1. CaB2SiO6 [R-3]: MACE-MPA-0 (machine-learned potential) elastic constant C44 47.26 GPa, VRH Poisson's ratio 0.268, longitudinal wave speed cL in a polycrystal 8.771 km/s, transverse sound velocity vt of the polycrystalline aggregate 4.936 km/s, elastic-constant Debye temperature TD 766.9 K